First-principles data

Compound  Case  Functional  Remark  Result
Ru(0001) with 1 ML of H in fcc sites  surface Ru atom (bonded to 2 H and 9 Ru, and to Cl of the adsorbate; level with the adsorbate-free surface's top heavy atom; one of 3 alike) beside reacted Cl2 (split into 2 × Cl (on Ru)), coverage = 0.99/nm2  RPBE ΔSCF on r2SCAN+rVV10 geometries  other products may be lower  ruthenium 3d5/2 electron binding energy below the Fermi level after calibration against a single experimental peak 279.88 eV; Ru 3d5/2 binding energy shift relative to the substrate peak -0.11 eV
clean (110)-oriented RuAl surface  surface Ru atom (bonded to 6 Al and 4 Ru, and to Si of the adsorbate; 0.1 Å above the adsorbate-free surface's top heavy atom) beside intact adsorbed SiH3, coverage = 1.00/nm2  r2SCAN ΔSCF on r2SCAN+rVV10 geometries  its lab check passed, but had no case like this; partly dissociated, with a bond stretched by over 18%; its calibration, in a metal, may not carry over; at best metastable, as a reacted form is lower  ruthenium 3d5/2 electron binding energy below the Fermi level after calibration against a single experimental peak 278.82 eV